Calculated properties

CH3CH(CH3)OH(ads) → CH3CH(CH2)OH(ads) + H(ads) on Ir(111) at a CH2CHCH2 precoverage of 2.9 nm⁻², slab cell with a surface area of 1.03 nm² by harmonic transition-state theory on RPBE//rev-vdW-DF2 (remark: the layer rearranges into a higher form than its reference, and a lower one may exist; may be too fast, as any rise to the separated fragments isn't counted; the reactant is unbound in this method, so this means little) → log10 of the forward rate constant in s⁻¹ (200 °C) 1.3, log10 of the forward rate constant in s⁻¹ (300 °C) 3.2, log10 of the forward rate constant in s⁻¹ (400 °C) 4.5
conversion of adsorbed BH3 to adsorbed BH2 plus adsorbed hydrogen on Rh(211) covered beforehand by 1.7 hfac per nm², 1.78 nm² cell, hfac: hexafluoroacetylacetonate by harmonic transition-state theory on r2SCAN+rVV10//rev-vdW-DF2 (remark: the same calculation in rev-vdW-DF2 missed its lab check on clean surfaces' barriers; the layer has a lower arrangement that the search missed; the search may have missed a lower arrangement of the layer; the slab's lower magnetic state isn't used) → log10 of the forward rate constant in s⁻¹ (200 °C) 11.4, log10 of the forward rate constant in s⁻¹ (300 °C) 11.8, log10 of the forward rate constant in s⁻¹ (400 °C) 12.2, log10 of the backward rate constant in s⁻¹ (300 °C, per site at unit coverages) 6.9
Mo((CH3)3CN)2(N(CH3)2)2* → Mo((CH3)3CN)2(CH3NCH2)(N(CH3)2)* + H* on Mo(321) at an Si precoverage of 5.4 nm⁻², slab cell with a surface area of 1.67 nm² by harmonic transition-state theory on r2SCAN+rVV10//rev-vdW-DF2 (remark: the same calculation in rev-vdW-DF2 missed its lab check on clean surfaces' barriers; may be too fast, as any rise to the separated fragments isn't counted) → log10 of the forward rate constant in s⁻¹ (200 °C) 8.5, log10 of the forward rate constant in s⁻¹ (300 °C) 9.4, log10 of the forward rate constant in s⁻¹ (400 °C) 10.1, log10 of the reaction probability per collision from the gas (300 °C) 0.0
surface reaction NH3(ads) + Cl(ads) → NH2(ads) + HCl(ads) on Ru(0001) bearing 5.9 preadsorbed Cl per nm², slab cell with a surface area of 1.02 nm² by harmonic transition-state theory on rev-vdW-DF2 (remark: this method missed its lab check on clean surfaces' barriers) → log10 of the forward rate constant in s⁻¹ (200 °C, per site at unit coverages) -7.2, log10 of the forward rate constant in s⁻¹ (300 °C, per site at unit coverages) -3.8, log10 of the forward rate constant in s⁻¹ (400 °C, per site at unit coverages) -1.4, log10 of the backward rate constant in s⁻¹ (300 °C, per site at unit coverages) 8.3